First-principles data

intermetallic Y<sub>2</sub>IrIn [P4/mmm], neutral Ir-site vacancy, vs. pure elements, 32 atoms/cell
functional: r2SCAN meta-GGA
formation energy: 1.24 eV

CoPtNi2 [P4mm]
functional: HSEsol
calculated band gap: 0.00 eV

intermetallic Co<sub>2</sub>CuSn<sub>4</sub> [C2/m]
functional: DFT (PBEsol)
volume: 18.1 Å³/atom

Ag2CuInSe4 [I-42m], (100) surface, 7.1 Å film
functional: optB88-vdW
work function: 5.63 eV

BaMgAsF(100) surface [P4/nmm], 10.9 Å thin film
functional: r2SCAN meta-GGA
ionization energy: 3.83 eV

ordered In<sub>0.875</sub>Al<sub>0.125</sub>P<sub>0.125</sub>As<sub>0.875</sub> [Pmm2], neutral In on the As site (site 7 of 7), 32 atoms/cell
functional: r2SCAN0
remark: doubtful: a missing or small moment may come from starting with too little spin, or none
net spin moment of the cell: 0.000 μB
largest spin moment on one atom: 0.000 μB

intermetallic Ta<sub>5</sub>W<sub>4</sub> [I4/mmm]
functional: HSE06 hybrid DFT
remark: doubtful: it includes the strain energy of another functional's geometry
formation energy: -0.09 eV/atom

intermetallic Fe<sub>3</sub>Al [I4/mmm], Ga at the Al position, substitution level 1/8
functional: DFT (PBEsol)
density of states within about 0.4 eV of the Fermi level: 1.006 states/eV per atom
spin polarisation near the Fermi level: -24.85 %
net spin moment of the cell: 45.99 μB
largest spin moment on one atom: 2.373 μB

B3PAsSb [Cm]
functional: SCAN
hole mass (harmonic mean over directions): 0.248 m_e

ruthenium palladium silicide (RuPdSi<sub>4</sub>) [R-3m], Al at the Si position (4-fold site), 25% Al-doped
functional: DFT (PBEsol)
density of states within about 0.4 eV of the Fermi level: 0.487 states/eV per atom

V5BGe3 [P63/mcm], Cr substituting for V (8-fold site), 1 in 20
functional: PET-OMat-S (machine-learned potential)
substitution energy: 0.62 eV

CsLaSTe [R3m], Y at the La position, substitution level 1/13
functional: SOGGA
substitution energy: 0.21 eV

intermetallic Pt<sub>3</sub>Ag<sub>2</sub> [P1], neutral Pt-site vacancy (site 2 of 6), 30 atoms/cell
functional: HSE06 hybrid DFT
density of states within about 0.4 eV of the Fermi level: 0.547 states/eV per atom

lanthanum scandium aluminum oxide (La<sub>2</sub>ScAlO<sub>6</sub>) [R-3]
functional: DSH
calculated band gap: 7.15 eV

rubidium nickel sulfide (Rb<sub>2</sub>Ni<sub>3</sub>S<sub>4</sub>) [Fmmm], (110) surface plane, 7.5 Å thin film
functional: MACE-MPA-0 (machine-learned potential)
surface energy: 0.73 J/m2

KAt [Fm-3m]
functional: DD-RSH-CAM
calculated widest gap near the Fermi level: 5.316 eV
calculated gap between filled and empty levels: 5.316 eV